Simulation summary

Task: estimate the PBEsol result for the band of the antisymmetric C-H stretch of CH3 bonded to Al (6 modes per cell) at the reacting site after the step O-SiMe3* + [AlMe2(OiPr)]2 → O-Al2Me3(OiPr)2* + SiMe4 (earlier: SiMe3(NMe2) binds at O-H and loses NMe2 as HNMe2) on α-cristobalite SiO2(101) with 4.9 single silanols per nm² (1.6 nm² cell) (remark: such values missed their lab check in r2SCAN+rVV10; the product may have lower forms).
Answer: intensity-weighted ⟨ν̃_harm⟩ 3015 cm^-1

Q: What does RPBE//rev-vdW-DF2 give for PH₃ on Al-terminated NiAl(100) (remark: the same calculation in rev-vdW-DF2 missed its lab check on binding energies)?
A: The ΔG of adsorption at 200 °C and a pressure of 10 Pa, harmonic adsorbate model is 0.65 eV, the ΔG of adsorption at 300 °C and a pressure of 10 Pa, harmonic adsorbate model is 0.87 eV and the ΔG of adsorption at 400 °C and a pressure of 10 Pa, harmonic adsorbate model is 1.08 eV.

Q: What does HISS give for an O-vacancy defect with SH added, near the a-HfO₂/a-In₂O₃ heterointerface (within non-crystalline In₂O₃, 0.6 Å from interface no. 1) (remark: one site in one model; a lower state of another sort isn't counted; a lower structure may be missing; the passivant doesn't stay bonded at the defect; includes a wider rearrangement of the stack; its depth differs with its charge; not checked against measurements)?
A: The passivation reaction energy (negative if exothermic) exchanging atoms with orthorhombic S8 and H2 molecules (Fermi level at mid-gap of amorphous In2O3) is -2.64 eV and the E_reaction (passivation by H₂S, −1/2 H₂) at EF = E_midgap of a-In₂O₃, negative for exothermic is -2.14 eV.

Task: estimate the r²SCAN result for an O atom (bonded to 1 Ga and 2 Zn at 1.83 to 2.00 Å) in amorphous gallium zinc oxide with an atomic Ga:Zn ratio of 1:5 (non-defective cell, melt-quench realization 4) (remark: such values missed their lab check; a learned potential made the glass).
Answer: ¹⁷O quadrupolar coupling constant C_Q 4.09 MHz and quadrupolar asymmetry 0.49

Q: What does LC-ωPBE-D3(BJ)/SMD//B3LYP-D4 give for Ge-Ge bond cleavage by F⁻ in the germanium cluster model Ge(GeH₃)(OH)F-GeH₃ in water (with 3 extra explicit water molecules and 1 M etchant, via an associative route) (remark: this method missed its lab check; the change with temperature is unreliable; ωB97M-V's barriers for Ge and SiGe are far above those from measured etch rates)?
A: The log10 of the reaction rate per bond in 1/s from the Eyring equation at 80 °C with 1 M etchant is -10.8.

Q: What does r2SCAN+rVV10 + transition-state theory with a kT/h prefactor give for a Si dangling bond (backed by two N and one O) near the interface of Si4O5N2 on Si(001) (1.9 Å into the amorphous Si4O5N2 from interface 1, total charge 0, reaction: Si-H + H2S → Si-SH + H2) (remark: one path at one site in one model; an end point may not be fully relaxed; not checked against measurements)?
A: The log10 of the zero-point-energy-corrected forward reaction frequency in Hz (s⁻¹) at 125 °C is -13.7 and the log10 of the zero-point-energy-corrected forward reaction frequency in Hz (s⁻¹) at 400 °C is -2.6.

Q: What does rev-vdW-DF2 give for the reaction SiCl2CH3* → SiClCH3* + Cl* on Co/Si-terminated CoSi2(110) (remark: not checked against measurements)?
A: The reaction energy at infinite separation of the adsorbed species is 0.01 eV.

Task: estimate the r2SCAN-D4/SMD//B3LYP-D4 result for the edge-site Si(OH)F-Si bond of a Si10 cluster model of H-terminated Si(100), oxidized in water by a CH3CO3H + HF mixture (extra explicit H2O: 3, etchant: 1 M and preassociated, oxidation: multistep) (remark: this method missed its lab check).
Answer: maximum Gibbs energy rise from the reactants or any minimum to a later transition state at 25 °C 36.6 kJ/mol and log10 of the per-bond transition state theory rate in s⁻¹ at 25 °C with 1 M preformed etchant complex 6.4

Task: estimate the HSE06 result for Si on N's site next to Si on N's site in β-Si3N4 (P63/m) (in its lowest form at each charge) (remark: its two charges lie on unlike sites or axes; not checked against measurements).
Answer: E(0/-2) - E_VBM 4.93 eV, ∂(ε(0/-2) − E_VBM)/∂P -31 meV/GPa and pressure coefficient of the (0/-2) transition level relative to the conduction band, as depth below the CBM 45 meV/GPa

Task: estimate the HISS result for N on O's site with added H near the interface of amorphous Al2O3 on amorphous In3GaZn2O8 (0.1 Å into the amorphous In3GaZn2O8 from interface 1) (remark: one site in one model; the passivant doesn't stay bonded at the defect; includes a wider rearrangement of the stack; an unsure charge correction; its depth differs with its charge; the same calculation in HSE06 missed its lab check).
Answer: Et − Ev (+6/+5), a-In₃GaZn₂O₈ 1.38 eV

Task: estimate the PBE0-D3(BJ)/SMD//B3LYP-D4 with 12 explicit outer waters result for [Hf(C₂H₃O₂)(OH)(H₂O)₄]²⁺(aq) + H₂O(aq) ⇌ [Hf(C₂H₃O₂)(OH)₂(H₂O)₄]⁺(aq) + H⁺(aq) (ligand, in any protonation state: acetate) (remark: the same calculation in ωB97M-V/SMD missed its lab check; the method's mean absolute error on like measurements is 2.2 log units).
Answer: pK_a at 25 °C 4.3

Q: What does HSE06 give for extra O atom at an interstitial site near the amorphous ZrO₂/amorphous Al₂O₃ interface (site in a-ZrO₂ at 3.2 Å from interface no. 2, bound to 2 O in the +2 state and to 3 Zr in the -2 state) (remark: one site in one model; this method missed its lab check; includes rebonding)?
A: The mass-weighted distortion ΔQ (0/-2) is 9.2 amu^½ Å.